## oxidation of the Ge–Te bond in the GeTe cluster model GeH₂(OH)-TeGeH₃ by H₂O₂ in aqueous solution, 3 further explicit waters, etchant at 1 mol/L, multistep oxidation
PBE0-D3(BJ)/SMD//B3LYP-D4 results
remark: this method missed its lab check; B3LYP-D4 and ωB97M-V disagree, so the saddle may be misplaced
Gibbs free energy barrier at 25 °C (largest rise from the reactants or any preceding minimum): 92.8 kJ mol⁻¹
log10 of the Eyring rate constant per bond (s⁻¹) at 25 °C and 1 M etchant: -3.5

## slab model of the orthorhombic Pca21 HfO₂ (010) surface (free-standing, 5 cation layers), polar axis c, bare
one-shot HSE06 on r²SCAN+rVV10 orbitals and geometries results
remark: not checked against measurements
relative energy of the parent bulk polymorph, referenced to bulk monoclinic P21/c: 71.9 meV per cation

## reaction in water of the OH⁻ anion with the silicon nitride model compound Si(NHSiH₃)₂(OH)-NHSiH₃ to break the Si–N bond, 3 further explicit waters, etchant at 1 mol/L, associative path
DLPNO-CCSD(T)/CBS//B3LYP-D4 plus ωB97M-V/SMD solvation results
remark: this method missed its lab check; the change with temperature is unreliable; ωB97M-V's Si-N barriers are far below those from measured etch rates
log10 of the Eyring rate constant per bond (s⁻¹) at 80 °C and 1 M etchant: 3.0

## a-InGaZnO₄ cooled at a rate of 270 × 10¹² K/s, H atom (neighbours Ga at 1.56 Å (which has 3 O); nearest O at 2.76 and 2.79 Å) at an O vacancy holding one H (charge 0; as H on metal; the missing O was bonded to 1 In, 1 Ga and 2 Zn; nearest metals Ga at 1.9 Å, Zn at 2.4 Å, Zn at 2.5 Å, In at 2.9 Å and Ga at 3.4 Å)
r2SCAN results
remark: not checked against measurements; a learned potential made the glass; this form is never the stable one in HSE06
A_iso(¹H): 5.4 MHz
weakest principal hyperfine coupling to the hydrogen-1 nucleus: 3.9 MHz
A_mid(¹H) (hyperfine principal value of intermediate magnitude): 4.0 MHz
¹H hyperfine coupling tensor principal component (largest in magnitude): 8.1 MHz

## Cl dopant at the O site of amorphous In-Ga-O with cation ratio In:Ga = 1:1, charge +1, as a chloride ion, with Cl bonded to Ga at 2.37 Å, In at 2.51 Å, In at 2.57 Å
r2SCAN results
remark: a learned potential made the glass
highest harmonic LVM wavenumber of the defect in a rigid host: 295 cm⁻¹
Bader charge q_Bader of that Cl: -0.62 e

## dissociative electron attachment to gas-phase Co(CO)(NO)(PF₃) forming NO⁻ and Co(CO)(PF₃)
PBE0-D3(BJ)//ωB97X-D3(BJ) results
remark: not checked against measurements; the double hybrid and the other functionals disagree
reaction threshold energy from thermochemistry at 0 K: 1.81 eV

## the gas-phase dissociative ionization e⁻ + Ta(NtBu)(NEtMe) → Ta(NtBu)⁺ + NEtMe + 2 e⁻
B2GP-PLYP-D3(BJ)//ωB97X-D3(BJ) results
remark: not checked against measurements; a ground state's spin is unsure
reaction threshold energy from thermochemistry at 0 K: 10.63 eV

## step *Ir(acac)3 + *O → *Ir(CH₃C(O)CC(CH₃)O)(acac)2 + *OH on the (211) facet of iridium, acac: acetylacetonate
RPBE//rev-vdW-DF2 results
ΔE‡ from the separately adsorbed reactants: 1.21 eV

## the gas-phase ion-pair formation e⁻ + Ir(SiH3)(CO)2 → Ir(CO)2⁻ + SiH3⁺ + e⁻
r²SCAN-D4//ωB97X-D3(BJ) results
remark: not checked against measurements
reaction threshold energy from thermochemistry at 0 K: 8.95 eV

## bare hexagonal La2O3(0001), Cl atom (in Cl3Hf; bonded to Hf) of the adsorbed product of the step HfCl4 → HfCl3* + Cl*, coverage 0.83 per nm²
r²SCAN on r²SCAN+rVV10 geometries results
remark: the product may have lower forms
ground-state Bader charge of Cl: -0.67 e

## tetragonal (P42/nmc) HfO2 with Ba on 9.38% of the cation sites and compensating vacancies on 4.69% of the O sites, stress-free, one quasi-random Hf29Ba3O61 cell
LDA results
remark: not checked against measurements; the tetragonal cell is distorted, and is tetragonal only on average
shortest pseudocubic lattice parameter: 5.092 Å
intermediate pseudo-cubic cell parameter: 5.099 Å
pseudocubic long-axis length: 5.117 Å

## α-quartz SiO₂, rhenium at the silicon position, net spin 1 μB at charge +2 and 2 μB at charge +1
DD-r²SCAN results
remark: such barriers missed their lab check, and real ones can be far lower
Marcus hole-capture barrier, q = +1: 0.32 eV

## reaction SiH* → H* + Si* on Si-terminated MnP-type RhSi(011) (axes b < a < c)
rev-vdW-DF2 results
remark: this method missed its lab check
energy barrier for the surface reaction from the adsorbed initial state: 0.35 eV

## bare r-TiO₂(110) (rutile phase), Mo atom (in ClMoO2; bonded to 2 O and Cl, and to 3 O of the surface) of the adsorbed product of the step MoO2Cl2 → MoO2Cl* + Cl*, coverage 0.87 per nm²
r²SCAN on r²SCAN+rVV10 geometries results
remark: the product may have lower forms
ground-state Bader charge of Mo: 2.67 e

## cubic Al (Fm3̄m, No. 225), in tension along [110], other stresses relaxed
r2SCAN results
true tensile stress at 15% strain: 6.23 GPa
true tensile stress at 17.5% strain: 5.88 GPa

## Mo(110)-(2×1) with 0.5 ML of O in threefold hollow sites, surface Mo atom (bonded to O and 10 Mo, and to 2 N of the adsorbate; 1.1 Å below the adsorbate-free surface's top heavy atom) beside intact adsorbed benzotriazole, coverage 0.89 per nm²
r²SCAN on r²SCAN+rVV10 geometries results
ground-state Bader charge of Mo: 0.54 e
QTAIM charge of Mo in the presence of the core hole, including the hole's charge: 0.10 e